Computed values

r²SCAN predicts that Lu2InC [P63/mmc] has a bulk modulus B of 81 GPa.
r²SCAN+U gives perovskite CaCrO3 a bulk modulus B of 196 GPa. When it is measured, the bulk modulus is 189 GPa (perovskite, 298 K, high-pressure x-ray diffraction).
r²SCAN predicts that NaCuSn2 [Cmcm] has a bulk modulus B of 38 GPa.
r²SCAN gives Ge1 La2 Si2 [#63] a bulk modulus B of 73 GPa.